- sodium hexafluoroarsenate(001) slab in Fm-3m, 12.1 Å film: PBEsol E_vac − E_CBM 4.57 eV
- InLuO3(10-11) slab in R-3, 9.2 Å film: r²SCAN+D3(BJ) E_vac − E_CBM 3.09 eV
- GaInS2 in R3m, nanosheet, 1 layer: vdW-DF (remark: doubtful) E_vac − E_CBM 4.79 eV
- GeSb2Se2Te2(10-11) slab in R-3m, 10.6 Å film: LDA E_vac − E_CBM 4.61 eV
- Bi2GaS6Sb, nanosheet: RPBE (remark: doubtful) E_vac − E_CBM 4.83 eV
- SSeW in P-3m1, nanosheet, 3 layers: vdW-DF-cx (remark: doubtful) E_vac − E_CBM 4.39 eV
- MgO2Zn(11-20) slab in R-3m, 7.6 Å film: PBE E_vac − E_CBM 3.90 eV
- zinc metastannate(001) slab in C2/m, 17.6 Å film: PBE E_vac − E_CBM 6.59 eV
- Si2GeN4 in P21/m, (010) surface, 5.9 Å film: PBEsol E_vac − E_CBM 4.55 eV
- GaIn3Te4 in Pm, nanosheet, 3 layers: HSE06@PBE (remark: doubtful) E_vac − E_CBM 3.99 eV
- wurtzite aluminum phosphide(11-20) slab, 9.7 Å film: r2SCAN E_vac − E_CBM 3.75 eV
- KCu3S2 in C2/m, (100) surface, 13.2 Å film: PBE+D3 E_vac − E_CBM 3.10 eV
- Sb2Se2Te in R3m, nanosheet, 3 layers: HSE06@PBE (remark: doubtful) E_vac − E_CBM 5.17 eV
- BrCaPSr(110) slab in P4/mmm, 9.2 Å film: PBE E_vac − E_CBM 2.48 eV
- magnesium orthostannate(100) slab in Pbam, 13.0 Å film: PBEsol+D3 E_vac − E_CBM 4.81 eV
- SiGe3 in R3m, (11-20) surface, 4.0 Å film, hydrogen-capped: HSE06@PBE E_vac − E_CBM 2.73 eV
- chalcopyrite copper gallium diselenide(110) slab, 7.9 Å film: PBEsol E_vac − E_CBM 4.02 eV [experiment: CuGaSe2 (I-42d): electron affinity 4 eV]
- SSeSn in P2_1/m, nanosheet, 1 layer: HSE06@PBE E_vac − E_CBM 4.96 eV
- As2CdRbY(010) slab in Cmc2_1, 22.5 Å film: PBEsol E_vac − E_CBM 3.09 eV
- vacancy-ordered double perovskite cesium tin(IV) chloride(110) slab, 11.0 Å film: r2SCAN E_vac − E_CBM 4.22 eV
- GaInSe2, Pb_{In} in a sheet, 1 in 8: HSE06@PBE (remark: doubtful) E_vac − E_CBM 4.24 eV
- Al2AsP(11-20) slab in P3m1, 6.0 Å film: PBE E_vac − E_CBM 4.46 eV
- Al2CdHfO6(11-20) slab in P-3m1, 5.1 Å film: PBE E_vac − E_CBM 3.27 eV
- orthorhombic thallium(I) iodide, nanosheet, 3 layers: LDA E_vac − E_CBM 3.32 eV [experiment: TlI (Cmcm): electron affinity 3 eV]
- zinc zirconate(11-20) slab in R3c, 7.9 Å film: revPBE E_vac − E_CBM 2.52 eV
- wurtzite cadmium oxide(10-10) slab in P6_3mc, 9.4 Å film: r2SCAN E_vac − E_CBM 5.07 eV
- BrKO3(11-20) slab in R3m, 12.1 Å film: PBEsol E_vac − E_CBM 2.38 eV
- In2Te5, sheet: PBEsol E_vac − E_CBM 3.91 eV
- monoclinic GaInO3(001) slab in C2/m, 17.9 Å film: LDA E_vac − E_CBM 6.52 eV
- GeO4Si(010) slab in P2_12_12, 9.4 Å film: HSE06 E_vac − E_CBM 3.82 eV
- zinc telluride(110) slab, 8.7 Å film: PBEsol E_vac − E_CBM 3.50 eV [experiment: ZnTe (F-43m): electron affinity 3.5 eV (300 K)]
- MgO4Zn3(010) slab in Cm, 6.5 Å film: PBE0@PBE E_vac − E_CBM 3.46 eV